When MgSeO$_4$ (Pnma) is calculated with r2SCAN, the ΔE$_f$ is -1.6 eV/atom. Experimentally, MgSeO4 (phase not stated) has a formation enthalpy of -968.51 kJ/mol (298 K). When Cs2KTlCl6 (Fm-3m) is calculated with r²SCAN+rVV10, the magnetic moment per atom is 0.0 Bohr magnetons per atom. We ran r²SCAN+rVV10 on Na$_5$Sc$_3$Zr$_2$Se$_{10}$ (C2/m) (no spin) and found that its theoretical density is 4.52 g/cm^3, its atomisation energy per atom is 4.59 eV/atom and its D(E$_F$) is 0.216 per eV per atom. When LiBi$_2$FeS$_5$ (P2/m) is calculated with r2SCAN, the atomic volume is 24 Å³/atom. We ran r2SCAN on Zn$_2$MnS$_3$ (I$\bar{4}$m2) and found that its magnetic moment per atom is 0.0 Bohr magnetons per atom. We ran r2SCAN on NbGaAl$_2$ (I$\bar{4}$m2) and found that its bulk elastic modulus is 137 GPa. When Cs2CaCl4 (Cmcm) is calculated with r²SCAN+rVV10, the theoretical density is 3.08 g/cm^3, the decomposition energy (negative if stable) is 17 meV/atom and the atomisation energy per atom is 3.86 eV/atom. When Rh$_3$CdInPb (P3m1) is calculated with r2SCAN, the magnetic moment per atom is 0.0 Bohr magnetons per atom. When Mn$_2$Ni$_4$GaSn (R$\bar{3}$m) is calculated with r2SCAN, the maximum on-site magnetic moment is 3.70 Bohr magnetons, the saturation magnetisation μ_0M_s is 1.02 T, the unsigned degree of spin polarisation at E$_F$ is 26 % and the energy advantage of parallel spin alignment over the best alternative arrangement is 8 meV per magnetic atom. We ran r2SCAN on xifengite (Fe$_5$Si$_3$) and found that its maximum on-site magnetic moment is 2.46 Bohr magnetons, its saturation magnetisation μ_0M_s is 0.00 T, its unsigned degree of spin polarisation at E$_F$ is 0.0 % and its energy advantage of parallel spin alignment over the best alternative arrangement is -11 meV per magnetic atom. Experimentally, it has an ordered moment of 1.55 μB (D8_8 (Mn5Si3 type), for Fe, 0 K, 6g site) and a saturation magnetisation of 0.75 T. When CoNbF6 (P-1) is calculated with r²SCAN+U, the atomic volume is 14 Å³/atom. We ran PBE on Cs2KCl (P4/nmm) and found that its magnetic moment per atom is 0.0 Bohr magnetons per atom. When GdRu2 (P63/mmc) is calculated with r2SCAN, the maximum on-site magnetic moment is 7.18 Bohr magnetons, the saturation magnetisation μ_0M_s is 1.36 T and the unsigned degree of spin polarisation at E$_F$ is 7 %. Measurements on GdRu2 (P63/mmc) find a saturation moment per atom of 2.12 μB (C14). We ran r2SCAN on Be$_3$Sb$_2$ (Ia$\bar{3}$) and found that its calculated bandgap energy is 0.0 eV. We ran r2SCAN on W$_9$B$_4$P$_4$ (P$\bar{4}$m2) and found that its shear modulus G is 141 GPa and its modulus of elasticity is 364 GPa. We ran r²SCAN+rVV10 on RbLa$_2$F$_7$ (P$\bar{3}$m1) and found that its atomic volume is 16 Å³/atom.